Simulation summary

When ordered AlAs0.6Sb0.4 (Imm2) is calculated with PET-MAD-S 1.6 (machine-learned potential), the lowest optical phonon at the zone centre (negative if imaginary) is 59.63 cm⁻¹, the mean lattice thermal conductivity at 300 K is 31.66 W/(m K) and the mean lattice thermal conductivity at 300 K with a single isotope of each element is 32.09 W/(m K).
We ran PET-MAD-S 1.6 (machine-learned potential) on BrCl5Cs3Lu (P1) and found that its volume is 38.3 Å³/atom.
We ran DFT (PBEsol) on HfIrLiPb (F-43m) (remark: doubtful) and found that its static dielectric constant is 29.4.
When Cs2Au2ZrS3Se (P1) is calculated with DFT (PBEsol), the static dielectric constant is 10.3.
We ran hybrid DFT (HSE06) on NaNbS3 (Amm2) (remark: doubtful: it includes the strain energy of another functional's geometry) and found that its formation energy is -0.93 eV/atom.
We ran hybrid DFT (HSE06) on BaNi4Si4Sr3 (I4mm) (at 4 GPa) (remark: without LO-TO splitting) and found that its highest zone-center phonon frequency is 339 cm-1.
When Sb4SnY3 (Pm-3m) is calculated with DFT (PBEsol) (remark: doubtful), the shear modulus (Hill average) is 27.86 GPa, the Young's modulus (Hill average) is 72.64 GPa, the Poisson's ratio (Hill average) is 0.304, the longitudinal speed of sound in a polycrystal is 3.981 km/s, the transverse speed of sound in a polycrystal is 2.113 km/s and the elastic Debye temperature is 228.8 K.
We ran SevenNet-l3i5 (machine-learned potential) on Cu2S3Si (Cmc2_1) ([100] axis strained uniaxially by -1%) and found that its energy relative to the unstrained cell is 0.444 meV/atom and its uniaxial stress, positive in tension is -0.798 GPa.
When InS2Sc (R-3m) ((0001)-plane biaxial strain: -0.5%) is calculated with hybrid DFT (HSE06), the calculated smallest direct gap is 2.146 eV, the energy relative to the unstrained cell is 0.484 meV/atom and the mean in-plane stress, positive in tension is -0.550 GPa.
When CaAuO2 (C2/m) is calculated with hybrid DFT (HSE06), the calculated band gap is 2.20 eV.
We ran DFT (r2SCAN) on B2BiKO6 (R-3) and found that its volume is 13.5 Å³/atom.
We ran DFT (PBEsol) on ZrTa3Ge2 (I4mm) and found that its bulk modulus is 179 GPa.
When Bi2GeO5 (Cmc2_1) ((100)-plane biaxial strain: +0.75%) is calculated with HSE12s, the calculated band gap is 3.88 eV. In the lab, Bi2GeO5 (orthorhombic, Cmc21) shows an optical gap of 3.35 eV (powder, nanostructure, from absorption edge near 370 nm, nanosheet microflowers, UV-vis diffuse reflectance).
When BGaNSb (P3m1) ((0001)-plane biaxial strain: +1.2%) is calculated with hybrid DFT (HSE06), the calculated band gap is 0.00 eV.
We ran mTASK on Cs2PdSe2 (Immm) and found that its calculated smallest direct gap is 1.922 eV.
We ran mBEEF on CoIrV (P6_3/mmc) and found that its calculated band gap is 0.00 eV.
We ran DFT (PBEsol) on NaSr2AcTe2Se2 (P2/m) (+2% uniaxial strain along [010]) and found that its volume is 32.9 Å³/atom.
We ran r2SCAN+D3(BJ) on HfS2Se2Zr (Cm) ([010] axis strained uniaxially by +2%) (remark: without LO-TO splitting) and found that its highest zone-center phonon frequency is 305 cm-1.
We ran optB88-vdW on Co2GeNi2Si (P4mm) and found that its density of states within about 0.2 eV of the Fermi level is 1.185 states/eV per atom, its spin polarisation near the Fermi level is -39.57 % and its largest spin moment on one atom is 0.390 μB.
We ran hybrid DFT (HSE06) on CaGeMg (P4/nmm) and found that its mean electron effective mass is 0.40 m_e.
When Pt2CuAl (I4/mmm) is calculated with DFT (r2SCAN), the longitudinal speed of sound in a polycrystal is 4.757 km/s, the transverse speed of sound in a polycrystal is 2.369 km/s and the elastic Debye temperature is 330.2 K.
We ran vdW-DF3-opt2 on TiV2Mo9 (Immm) and found that its formation energy is -0.11 eV/atom.
When CGe2Pt3Zr3 (I-4m2) is calculated with PET-OMAD-S (machine-learned potential), the volume is 18.2 Å³/atom.
We ran DFT (r2SCAN) on Mn6NbTa2V3 (Cmmm) ((010)-plane biaxial strain: +2%) and found that its density of states within about 0.4 eV of the Fermi level is 0.373 states/eV per atom, its energy relative to the unstrained cell is 12.87 meV/atom and its mean in-plane stress, positive in tension is 7.528 GPa.